Calculated properties

- F-43m InSb host with germanium incorporated at 3.12% of the antimony lattice positions (4.5×10²⁰ cm⁻³), regular array of uncharged dopant atoms, r2SCAN+rVV10-optimized cell of the undoped host, spin-orbit effects omitted: TASK on r²SCAN geometries (remark: the same calculation in HSE06 missed its lab check) computed change in E_g on adding as many holes to the undoped host in jellium 0.004 eV, optical gap widening in a charged cell of the undoped host with as many holes and a uniform negative background 0.410 eV, hole optical mass in the jellium-doped pure host at equal carrier density 0.364 m₀, ħω_p (unscreened, undoped host with jellium background, equal hole density) 1.31 eV
- BP (F-43m) with 3.12% of the P atoms replaced by Se (1.3×10²¹ cm⁻³), periodic charge-neutral doping, pristine r2SCAN lattice constants, SOC not included: r2SCAN (remark: the same calculation in HSE06 missed its lab check) computed bandgap shift of the undoped host with the same number of added electrons and a uniform compensating background -0.010 eV, electron optical mass in the jellium-doped pure host at equal carrier density 0.413 m₀, unscreened plasma energy E_p of the undoped host with an equal conduction-electron density on a uniform positive background 2.11 eV
- BAs (F-43m) with Sn on 1.56% of the B sites (5.7×10²⁰ cm⁻³), periodic array of neutral dopants, at the undoped r2SCAN lattice, no spin-orbit coupling: TASK on r²SCAN geometries (remark: the same calculation in HSE06 missed its lab check) computed bandgap shift of the undoped host with the same number of added electrons and a uniform compensating background -0.010 eV, electron optical mass in the jellium-doped pure host at equal carrier density 0.312 m₀, unscreened plasma energy E_p of the undoped host with an equal conduction-electron density on a uniform positive background 1.59 eV
- InAlP2 (P-4m2) doped with silicon to 6.8×10²⁰ cm⁻³ (6.25% of the aluminum sites), non-SOC calculation, ordered alloy host at its undoped r2SCAN lattice constants, periodic neutral impurity array: HSE06 on r²SCAN geometries (remark: this method missed its lab check) computed bandgap shift of the undoped host with the same number of added electrons and a uniform compensating background -0.042 eV
- BAs (F-43m) with 6.25% of the B atoms replaced by Be (2.3×10²¹ cm⁻³), periodic charge-neutral doping, pristine r2SCAN lattice constants, SOC not included: TASK on r²SCAN geometries (remark: the same calculation in HSE06 missed its lab check) computed change in E_g on adding as many holes to the undoped host in jellium 0.039 eV, hole optical mass in the jellium-doped pure host at equal carrier density 0.343 m₀, ħω_p (unscreened, undoped host with jellium background, equal hole density) 3.03 eV
- BP (F-43m) with Be on 6.25% of the B sites (2.7×10²¹ cm⁻³), periodic array of neutral dopants, at the undoped r2SCAN lattice, no spin-orbit coupling: TASK on r²SCAN geometries (remark: the same calculation in HSE06 missed its lab check) computed change in E_g on adding as many holes to the undoped host in jellium 0.040 eV, hole optical mass in the jellium-doped pure host at equal carrier density 0.404 m₀, ħω_p (unscreened, undoped host with jellium background, equal hole density) 3.02 eV
- GaAlAs2 (P-4m2) doped with magnesium to 6.8×10²⁰ cm⁻³ (6.25% of the gallium sites), non-SOC calculation, ordered alloy host at its undoped r2SCAN lattice constants, periodic neutral impurity array: HSE06 on r²SCAN geometries (remark: this method missed its lab check) computed change in E_g on adding as many holes to the undoped host in jellium -0.014 eV, optical gap widening in a charged cell of the undoped host with as many holes and a uniform negative background 0.247 eV, hole optical mass in the jellium-doped pure host at equal carrier density 0.468 m₀, ħω_p (unscreened, undoped host with jellium background, equal hole density) 1.42 eV
- R3m InGaZnO4 with 6.25% of the O atoms replaced by Br (3.1×10²¹ cm⁻³), Ga and Zn in separate layers, periodic neutral dopants, site beside 1 Ga and 3 Zn, undoped r2SCAN lattice, site symmetry 3m, no SOC: HSE06 on r²SCAN geometries (remark: this method missed its lab check; the structure may be peculiar to so small a cell) computed bandgap shift of the undoped host with the same number of added electrons and a uniform compensating background -0.244 eV, optical bandgap increase of the undoped host with as many excess electrons in a homogeneous neutralizing background 1.878 eV, electron optical mass in the jellium-doped pure host at equal carrier density 0.610 m₀, unscreened plasma energy E_p of the undoped host with an equal conduction-electron density on a uniform positive background 2.63 eV
- wurtzite CdS, space group P6₃mc (No. 186), doped with Br at 1.39% of the S sites (2.8×10^20 cm^-3), regular array of uncharged dopant atoms, r2SCAN+rVV10-optimized cell of the undoped host, spin-orbit effects omitted: TASK on r²SCAN geometries (remark: the same calculation in HSE06 missed its lab check) computed bandgap shift of the undoped host with the same number of added electrons and a uniform compensating background -0.025 eV, optical bandgap increase of the undoped host with as many excess electrons in a homogeneous neutralizing background 0.642 eV, electron optical mass in the jellium-doped pure host at equal carrier density 0.330 m₀, unscreened plasma energy E_p of the undoped host with an equal conduction-electron density on a uniform positive background 1.08 eV
- cubic BN (F-43m) with Sn on 6.25% of the B sites (5.3×10²¹ cm⁻³), periodic array of neutral dopants, at the undoped r2SCAN lattice, no spin-orbit coupling: LAK on r²SCAN geometries (remark: the same calculation in HSE06 missed its lab check) computed bandgap shift of the undoped host with the same number of added electrons and a uniform compensating background -0.099 eV, electron optical mass in the jellium-doped pure host at equal carrier density 0.482 m₀, unscreened plasma energy E_p of the undoped host with an equal conduction-electron density on a uniform positive background 3.90 eV